Calculated properties

Formula, System, Functional, Remark, Arrhenius activation energy of the reaction from the adsorbed state (400 °C) [eV], Log10 of the rate constant of the reaction from the adsorbed state in s⁻¹ (400 °C), Log10 of the reverse rate constant in s⁻¹ (400 °C), "Log10 of the forward rate per site in s⁻¹, ignoring the reverse reaction (400 °C)"
"dried a-SiO2 with strained, exposed Si sites and 1.4 free OH/nm²", "reaction MoO2Cl2 → MoO2Cl2* (in which the surface's O-Si bond parts) at a full inhibitor layer of aniline (bound by aniline → C6H6N* + H*; 1.4 per nm²), at a gas pressure of 10 Pa, in a 1.45 nm² simulation cell", transition-state theory on HSE06-D3(BJ)//r2SCAN+rVV10, not checked against measurements; one patch of a glass that a learned potential made; the slab has a lower form; with estimated vibrations, 0.90, 6.5, 3.6, -2.1